Simulation summary

r²SCAN predicts that orthorhombic Sn5Zn2Ru4Y3 (Immm, orthorhombic) has an energy above the lowest-energy combination of other phases of 49 meV per atom and a total DOS at the Fermi energy of 0.67 per eV per atom.

r²SCAN predicts that orthorhombic GaVRu2 (Cmcm, orthorhombic) has an energy above the lowest-energy combination of other phases of 28 meV per atom and a total DOS at the Fermi energy of 0.13 per eV per atom.

r²SCAN+rVV10 predicts that hexagonal ZnNa4PCl3 (P63/mmc, hexagonal) has an energy above the lowest-energy combination of other phases of 6 meV per atom.

r²SCAN predicts that hexagonal RhGaO3 (P63/mmc, hexagonal) has an energy above the lowest-energy combination of other phases of -12 meV per atom.

r²SCAN gives monoclinic Y2CaC6 (C2/m, monoclinic) an energy above the lowest-energy combination of other phases of 63 meV per atom and a total DOS at the Fermi energy of 0.19 per eV per atom.

r²SCAN predicts that triclinic RbB2F7 (P1, triclinic) has an energy above the lowest-energy combination of other phases of 3 meV per atom.

r²SCAN predicts that tetragonal MoP (I41md, tetragonal) has an energy above the lowest-energy combination of other phases of 46 meV per atom and a total DOS at the Fermi energy of 0.59 per eV per atom.

r²SCAN gives tetragonal SnZnCs2Se4 (I-42m, tetragonal) an energy above the lowest-energy combination of other phases of 45 meV per atom.